Computed values

According to RPBE on r²SCAN geometries, a recoiling Ge atom in Ge (space group Fd-3m) (bonded to 4 Ge, 144-atom cell at 0 K, kicked about 3° off [100], 52° from pointing at a bonded neighbour, on a line that passes 1.9 Å from the Ge atom 1.5 Å ahead, one trajectory after a recoil of 17.2 eV) (remark: not checked against measurements) has an energy stored in the relaxed damage of 4.67 eV. According to r²SCAN+rVV10, the band of the Si-O stretch of OH bonded to Mo and Si (mixed with the motion of the slab's own bonds; one mode per cell) at the reacting site after the step Mo(CO)6 → Mo(CO)5* + CO on low-cristobalite SiO$_2$(101) (single-silanol coverage: 4.9 nm⁻²) (supercell cross-section 1.6 nm²) (remark: not checked against measurements; the product may have lower forms) has an infrared intensity (per cell, field normal to the surface) of 130 km/mol. According to r²SCAN+rVV10//rev-vdW-DF2, CH$_3$C(O)$_2$CHC(CH$_3$)O on the (10-11) surface of ruthenium (remark: the same calculation in rev-vdW-DF2 missed its lab check) has a formation energy (against CH4(g), H2O(g) and H2(g)) of 3.57 eV. According to DD-r²SCAN, a vacancy of As in zinc-blende GaAs (space group F-43m) (net spin 1 μB at charge 0 and 0 μB at charge -1) (remark: one charge is never the lowest (negative U); one vibration describes it poorly; such values missed their lab check) has an effective phonon energy (charge 0, along the 0/-1 configuration coordinate) of 10 meV, a Huang Rhys factor (charge -1, from the geometry of charge 0) of 48 and an effective phonon energy (charge -1, along the 0/-1 configuration coordinate) of 14 meV. According to RPBE//rev-vdW-DF2, the reaction SiH2Cl* → SiHCl* + H* on Si-terminated ZrSi2(021) (axes c < a < b) (remark: not checked against measurements) has a reaction energy (each species adsorbed separately) of -0.30 eV. At the transition-state theory on rev-vdW-DF2//r²SCAN+rVV10 level, the reaction O-H* + Ru(C6H6)(chd) → O-Ru(C6H6)(chd·H)* (Ru(C6H6)(chd) = (benzene)(1,3-cyclohexadiene)ruthenium) on amorphous HfO$_2$ with 6.7 OH per 100 Å² of surface (A = 1.19 nm², P = 10 Pa) (remark: this method missed its lab check on sticking probabilities; a lower path may exist; one patch of a glass that a learned potential made) shows a Arrhenius activation energy of the reaction from the adsorbed state (250 °C) of 1.17 eV, a log10 of the rate constant of the reaction from the adsorbed state in s⁻¹ (250 °C) of 0.2, a log10 of the reverse rate constant in s⁻¹ (250 °C) of 6.9 and a log10 of the forward rate per site in s⁻¹, ignoring the reverse reaction (250 °C) of -4.7. According to r²SCAN on r²SCAN+rVV10 geometries, the reaction Si-CH3 + HF → Si-F + CH4 of one molecule with one Si-CH3 bond in organosilicate glass (SiCOH) in porous form (methyl:Si = 2:3, cell formula Si$_{27}$C$_{18}$O$_{45}$H$_{54}$) (one typical bond, r = 1.83 Å, θ(Si–C–X) = 110°/110°/112°, nearest neighbors of attacked Si: 3 O and 1 C, of leaving C: 3 H and 1 Si) (remark: not checked against measurements; the glass is a bond-switching model) has an energy of the molecule beside the bond before it reacts (relative to the free gas and the empty glass) of -0.35 eV. At the r²SCAN+rVV10 level, wz-GaN with a cation-site Sc concentration of 25% (film orientation (0001), +3% biaxial strain, Ga$_{36}$Sc$_{12}$N$_{48}$ simulation cell, one quasi-random structure) (remark: not checked against measurements) shows a longitudinal sound speed along c at open circuit of 6.99 km/s. At the PBEsol + dilute-defect thermodynamics level, a Si-on-Ru antisite defect in orthorhombic Ru$_2$Si (space group Pnma) (4c Ru position, closest atom Si at 2.45 Å) (remark: not checked against measurements) shows an effective formation energy at low temperature (stoichiometric crystal) of 1.02 eV. According to PBEsol ΔSCF on r²SCAN+rVV10 geometries, a surface Ta atom (bonded to 5 N, and to O of the adsorbate; 0.3 Å below the adsorbate-free surface's top heavy atom; one of 2 alike) beside intact adsorbed MoO2Cl2 on clean, distorted cubic TaN(100) surface (θ = 0.65 nm⁻²) (remark: its lab check passed, but had no case like this; the thin slab distorts; the surface is metastable, as it has a lower form; the slab is probably too thin, so it may be 0.4 eV off) has a core-level Ta 4f7/2 binding-energy shift (relative to the substrate's own line) of 0.12 eV. According to one-shot HSE06 on r²SCAN+rVV10 orbitals and geometries, an isolated slab of 4 cation layers cleaved from bulk rutile TiO$_2$ (P42/mnm) along the (110) plane (2×1 supercell, 2 H$_2$O adsorbed on each surface per 38 Å² cell) (remark: not checked against measurements; these methods wrongly put other TiO2 phases below rutile) has an energy relative to the bulk rutile (P42/mnm) phase and free H2O at 0 K of -54.3 meV per cation. At the r²SCAN with semicore states level, an O atom (bonded to 2 In and 2 Zn at 1.95 to 2.20 Å) in amorphous In-Ga-Zn oxide (In:Ga:Zn = 3:1:2) (defect-free, quenched sample 3) (remark: such values missed their lab check; a learned potential made the glass) shows a quadrupole coupling C_Q of ¹⁷O of -1.21 MHz.